Simulation summary

Task: estimate the transition-state theory on rev-vdW-DF2//r2SCAN+rVV10 result for the reaction aniline → NHPh* + H* (by N-H scission, opening one of the surface's Si-O bonds) on methylated amorphous SiO2 (a model of SiOCH), with 2.8 Si-CH3 and 1.4 OH per nm² (1.45 nm² cell, gas at 10 Pa) (remark: this method missed its lab check on sticking probabilities; one patch of a glass that a learned potential made; the slab may have a lower form).
Answer: Arrhenius activation energy of the surface reaction starting from the adsorbed state at 250 °C 1.46 eV, lg(k/s⁻¹) for the reaction starting from the adsorbed state, 250 °C -1.9, log kb (base 10, backward reaction, s⁻¹) at 250 °C 3.7 and log10 of the one-way (forward) rate per site in s⁻¹ at 250 °C, with no reverse reaction -7.4

Q: What does transition-state theory on optB88-vdW//r2SCAN+rVV10 give for the reaction Ru(EtCp)* + H2 → RuH(EtCp)* + H* (with that H on an atom that held the fragment) on β-Si3N4(0001) with 6.0 OH and 6.0 NH per nm², carrying the product of O-H* + Ru(EtCp)2 → O-Ru(EtCp)* + EtCpH (1.50 nm² cell, gas at 10 Pa) (remark: not checked against measurements; includes a rearrangement of the surface; the slab has a lower form)?
A: The Arrhenius activation energy of the surface reaction starting from the adsorbed state at 250 °C is 1.00 eV, the lg(k/s⁻¹) for the reaction starting from the adsorbed state, 250 °C is 3.1 and the log10 of the one-way (forward) rate per site in s⁻¹ at 250 °C, with no reverse reaction is -3.8.

Task: estimate the transition-state theory on optB88-vdW//r2SCAN+rVV10 result for the reaction Ru(dmbd)(CO)3 → C9H9O3Ru* + H* (by C-H scission; Ru(dmbd)(CO)3 = tricarbonyl(2,3-dimethylbutadiene)ruthenium) at a full inhibitor layer of acetic acid (bound by AcOH → C2H3O2* + ½ H2; 7.6 per nm²), less one molecule per cell, on bare Ru(0001) (1.57 nm² cell, gas at 10 Pa) (remark: not checked against measurements; with estimated vibrations).
Answer: Arrhenius activation energy of the surface reaction starting from the adsorbed state at 250 °C 2.12 eV, lg(k/s⁻¹) for the reaction starting from the adsorbed state, 250 °C -8.7 and log10 of the reaction probability at 250 °C -22.1